## BiK2Na (P6_3/mmc)
PBEsol results
lowest ω_opt(Γ) (< 0 if imaginary): 31.86 cm⁻¹